DFT results

monoclinic AgPdO2 [C2/m]
functional: DFT-r2SCAN
gap slope with pressure: -46.4 meV/GPa
calculated gap slope with log volume: 2.19 eV
calculated least direct gap slope with log volume: -1.00 eV
hydrostatic bulk modulus: 47.2 GPa

Ba2La2ZnW2O12 [R-3]
functional: DFT-r2SCAN
gap slope with pressure: -1.6 meV/GPa
calculated gap slope with log volume: 0.18 eV
calculated least direct gap slope with log volume: 0.21 eV
hydrostatic bulk modulus: 112 GPa